First-principles data

formula & case & method & remark & result \\
\hline
melt-quenched amorphous InGaZnO₄ (quench rate 3 K/ps) & O atom (neighbours Ga at 1.81 Å (which has 4 O), Ga at 1.91 Å (6 O), In at 2.23 Å (6 O); H at 2.10 Å; 2.1 Å from the defect) at interstitial H (charge 0; as H on metal; nearest metals Zn at 1.7 Å, Ga at 2.2 Å, Ga at 2.7 Å, In at 2.9 Å and Zn at 3.2 Å) & HSE06 on r2SCAN geometries & a learned potential made the glass; this form is never the stable one in HSE06 & net s spin on the atom (in its PAW sphere) 0.005 electrons; net p spin on the atom (in its PAW sphere) 0.105 electrons \\
amorphous Ga-Zn oxide (Ga:Zn = 1:2) & Ga atom (neighbours O at 1.83, 1.91 and 1.93 Å; nearest metal Ga at 3.02 Å; 2.03 Å from the defect) with the most spin in its sphere at an O vacancy holding one H (charge 0; as H on metal; the missing O was bonded to 1 Ga and 3 Zn; nearest metals Ga at 2.0 Å, Zn at 2.0 Å, Zn at 2.3 Å, Zn at 2.6 Å and Ga at 3.5 Å) & LAK on r2SCAN geometries & a learned potential made the glass; this form is never the stable one in HSE06 & net s spin on the atom (in its PAW sphere) 0.164 electrons; net p spin on the atom (in its PAW sphere) 0.112 electrons; net d spin on the atom (in its PAW sphere) 0.002 electrons \\